Calculated properties

Formula; Space group; Case; Functional; Remark; Result; measured
HfTaSi4; Amm2; on the lattice of TiTaSi4; DFT-PBEsol; -; electronic DOS in a window of about ±0.2 eV centered on the Fermi energy 0.389 states/eV per atom; -
Hg3CdSTe3; Pmm2, no. 25; -; DFT (r2SCAN); -; V/N 33.0 Å³ per atom; -
Zn2PbN2; P-3m1, no. 164; -; DFT-PBEsol; -; frequency of the lowest Γ-point optical mode (negative values denote imaginary frequencies) -42.36 cm⁻¹; -
Hf4Se7Te; Cm; -; DFT-PBEsol; doubtful: the gap is so narrow that the bands may be crossed or inverted; calculated band gap 0.06 eV; -
rock-salt HfC; Fm-3m; -; DFT-PBE; -; bulk modulus B 241 GPa; bulk modulus = 241 GPa (298 K)
fluorite titanium dioxide; Fm-3m, no. 225; -; DFT-PBE; -; formation enthalpy -2.76 eV per atom; TiO2 (phase not stated): formation enthalpy = -939.7 kJ/mol (298.15 K)
wurtzite beryllium sulfide; P6_3mc, no. 186; P = 10 GPa; DFT-PBE; -; "frequency of the lowest Γ-point optical mode (negative values denote imaginary frequencies) 157.6 cm⁻¹; direction-averaged optical dielectric constant 5.429"; -
Mo2W2S5Se3; Cm, no. 8; shear strain of +6.75% between the [001] and [010] directions; DFT (r2SCAN); -; calculated band gap 0.93 eV; -
Zn2CdMgS4; P3m1, no. 156; under biaxial strain of -1% in the (0001) plane; DFT (r2SCAN); -; ε⊥ (normal to the (0001) plane) 0.722 %; -
HfTi3Si4; Pm; -; DFT (LDA); -; electronic DOS in a window of about ±0.2 eV centered on the Fermi energy 0.304 states/eV per atom; -
SnSb7; R3m, no. 160; -; DFT (LDA); -; electronic DOS in a window of about ±0.2 eV centered on the Fermi energy 0.321 states/eV per atom; -
Sn2Pb3S5; C2/m, no. 12; -; DFT (r2SCAN); -; largest Sn–ligand distance in the first coordination shell 2.972 Å; -
RuCuAg; P3m1, no. 156; -; PET-OMat-S (machine-learned potential); -; "isotropic shear modulus μ (Hill approximation) 59.91 GPa; E_VRH 160.0 GPa; elastic stiffness coefficient c11 290.3 GPa; elastic stiffness coefficient c12 139.2 GPa; elastic stiffness coefficient c13 93.73 GPa; elastic stiffness coefficient c33 241.9 GPa"; -
ScSbSe2Te; -; free-standing 2D crystal; DFT-PBEsol; -; frequency of the lowest Γ-point optical mode (negative values denote imaginary frequencies) 51.36 cm⁻¹; -
B1 strontium telluride; -; under biaxial strain of +3% in the (001) plane; SevenNet-0 (machine-learned potential); -; "E_strain 12.31 meV per atom; average in-plane normal stress (+ tensile, − compressive) 1.629 GPa"; -
Pt2SiGe; Pmc21; +1.5% uniaxial strain along [100]; DFT-PBE; -; V/N 16.2 Å³ per atom; -
Mo3Zr3Si2; R32, no. 155; -; DFT-PBEsol; -; V/N 16.6 Å³ per atom; -
HgPbSeTe; R3m, no. 160; -; hybrid DFT (HSE06); -; calculated band gap 0.78 eV; -
ordered HgSe0.5Te0.5; R3m, no. 160; constrained to the Cd2SeTe lattice; SevenNet-l3i5 (machine-learned potential); -; frequency of the lowest Γ-point optical mode (negative values denote imaginary frequencies) 17.76 cm⁻¹; -
yttrium tantalate; P2_1, no. 4; shear strain of +3.38% between the [001] and [010] directions; DFT-PBEsol; -; "mean nearest-neighbor separation 2.034 Å; minimum distance from Ta to its nearest neighbors 1.968 Å; largest Ta–ligand distance in the first coordination shell 2.193 Å"; -
3R-niobium disulfide; -; -; rev-vdW-DF2; -; calculated band gap 0.00 eV; NbS2 (2H, P63/mmc): band gap = 0 eV (a metal, no gap)
CdCoF4; Cmmm; on the lattice of MgCoF4; DFT-PBEsol; -; magnetization M 0.50 Bohr magnetons per atom; -
Ca2CdZnO4; Cm; -; MACE-MPA-0 (machine-learned potential); -; bulk modulus B 84 GPa; -
WMoO6; Imma; +1.2% uniaxial strain along [001]; DFT (LDA); -; "E_strain 0.876 meV per atom; longitudinal stress in uniaxial tension (+) or compression (−) 2.117 GPa"; -
aluminum phosphide; P6_3/mmc, no. 194; -; DFT-PBE; -; calculated band gap 0.65 eV; AlP (adamantine, F-43m): band gap = 2.41 eV (300 K)
GaIn2Se2S2; P3m1, no. 156; -; r2SCAN+D3(BJ); -; V/N 25.5 Å³ per atom; -
BaSrF2Cl2; Imma; -; DFT-PBE; -; mh* (harmonic average over directions) 1.537 mₑ; -
ordered Si0.5Ge0.5; Pmm2, no. 25; under biaxial strain of +2.4% in the (001) plane; PET-OMat-S (machine-learned potential); -; V/N 22.6 Å³ per atom; -
Al2GaInN4; P3m1, no. 156; uniaxial strain ε = +3% along [0001]; DFT-PBE; -; frequency of the lowest Γ-point optical mode (negative values denote imaginary frequencies) 83.71 cm⁻¹; -
Cd6S2Se3Te; P3m1, no. 156; -; r2SCAN+D4; -; calculated direct band gap 0.401 eV; -
CrVSi2; P2_1, no. 4; -; RPBE; -; electronic DOS in a window of about ±0.2 eV centered on the Fermi energy 0.794 states/eV per atom; -
Sc5N4P; R-3m, no. 166; under biaxial strain of +1.5% in the (11-20) plane; DFT-PBE; -; V/N 12.9 Å³ per atom; -